Computed values

r2SCAN+rVV10 predicts that the reaction [C5HF6O2]* + MoCl5 → Cl* + [C5HF6O2]MoCl4 at a full inhibitor layer of hexafluoroacetylacetone (enol) (bound by Hhfac + OH* → C5HO2F6* + H2O; 2.7 per nm²), less one molecule per cell, on amorphous Al2O3 with 7.2 OH per nm² (1.11 nm² cell) (remark: not checked against measurements; one patch of a glass that a learned potential made; the separated products may be too high; the slab has a lower form) has an overall energy change of reaction from isolated reactants to isolated products of 0.36 eV.
rev-vdW-DF2 predicts that H loss from SiH₃N(C(CH₃)(NCH₃))(CH₃)* to give SiH₂N(C(CH₃)(NCH₃))(CH₃)* + H* on the Co/Si-terminated (100) facet of CoSi (remark: not checked against measurements) has a reaction energy for separately adsorbed reactants and products of -0.17 eV.
rev-vdW-DF2 gives cyclo[CH(O)CHCHCHCH]_ads → Cp_ads + O_ads on the (111) facet of Rh (remark: not checked against measurements) a reaction energy for separately adsorbed reactants and products of -0.99 eV.
r2SCAN+rVV10 gives the reaction Hf(NMe2)4 → Hf(NMe2)3* + NMe2* (Hf(NMe2)4 = tetrakis(dimethylamido)hafnium) at a full inhibitor layer of trimethylamine (bound by NMe3 → C3H8N* + ½ H2; 3.2 per nm²), less one molecule per cell, on pristine Ru(0001) (1.57 nm² cell) (remark: not checked against measurements; the inhibitors move aside, over an unknown barrier) a ΔEr for forming the adsorbed products from the non-interacting reactants of -0.85 eV.